Simulation summary

| crystal | system | functional | remark | ⁹¹Zr dipolar hyperfine term T (A∥ = a_iso + 2T) [MHz] |
|---|---|---|---|---|
| monoclinic ZrO2 | Pt_Zr center, charge -1, spin 1/2, about C1 symmetry, nucleus: Zr with 7 O at 1.99 to 2.32 Å, 3.97 Å from the atom with the most spin | DD-PBE0 on HSE06 geometries | hardly checked against measurements for such a metal; this charge is never the stable one; the isotropic part lacks core polarization | -1.31 |